DFT results

When neutral V_Al in Sc3AgAl3Ge2 (P31m, #157) (27 atoms per supercell) is calculated with MN12-SX, the density of states within about 0.4 eV of the Fermi level is 0.368 states/eV per atom.
When Cr2MnZnF8 (C2/m, #12) is calculated with DFT (PBEsol) (remark: not the ground state), the largest spin moment on one atom is 4.295 μB.